First-principles data

At the r2SCAN+rVV10 level, a-Al–Ti–Te–O (12.4 at.% Al, 2.5 at.% Ti, 20.5 at.% Te and 64.6 at.% O) (remark: a learned potential made the glass) shows an ε_∞ of 3.89 and an ε_static of 13.4.

According to r2SCAN+rVV10, a-Al–Mg–Ta–O (32.1 at.% Al, 5.6 at.% Mg, 2.4 at.% Ta and 59.8 at.% O) (remark: a learned potential made the glass) has an ε_∞ of 2.90 and an ε_static of 9.44.

According to r2SCAN+rVV10, amorphous Si95Al5 oxynitride with 44% N (remark: a learned potential made the glass) has an ε_∞ of 3.00 and an ε_static of 5.90.

At the r2SCAN+rVV10 level, a-GeTeSe (atomic ratio Ge:Te:Se = 26:34:40) (remark: a learned potential made the glass) shows an ε_∞ of 9.68 and an ε_static of 17.0.

According to r2SCAN+rVV10, amorphous Hf58La28Si8Ba6 oxide (remark: a learned potential made the glass) has an ε_∞ of 4.03 and an ε_static of 19.7.

At the r2SCAN+rVV10 level, a-Si–Bi–Hf–O (20.9 at.% Si, 8.7 at.% Bi, 5.2 at.% Hf and 65.2 at.% O) (remark: a learned potential made the glass) shows an ε_∞ of 3.04 and an ε_static of 8.87.

According to r2SCAN+rVV10, a-Hf–Ba–O–N (26.8 at.% Hf, 14.4 at.% Ba, 40.6 at.% O and 18.2 at.% N) (remark: a learned potential made the glass) has an ε_∞ of 4.47 and an ε_static of 19.1.

According to r2SCAN+rVV10, a-Al–Hf–Si–La–O–N (27.4 at.% Al, 5.1 at.% Hf, 3.5 at.% Si, 3.1 at.% La, 56.6 at.% O and 4.3 at.% N) (remark: a learned potential made the glass) has an ε_∞ of 3.22 and an ε_static of 10.7.

At the r2SCAN+rVV10 level, amorphous Si67Ba33 oxide (remark: a learned potential made the glass) shows an ε_∞ of 2.67 and an ε_static of 8.89.

At the r2SCAN+rVV10 level, a-Sn–In–Zn–O (24 at.% Sn, 8.6 at.% In, 3.2 at.% Zn and 64.2 at.% O) (remark: a learned potential made the glass) shows an ε_∞ of 4.36 and an ε_static of 16.5.

At the r2SCAN+rVV10 level, a-SiAsSe (atomic ratio Si:As:Se = 11:6:83) (remark: a learned potential made the glass) shows an ε_∞ of 6.17 and an ε_static of 7.75.

According to r2SCAN+rVV10, a-GeTeS (atomic ratio Ge:Te:S = 35:34:31) (remark: a learned potential made the glass) has an ε_∞ of 10.1 and an ε_static of 17.1.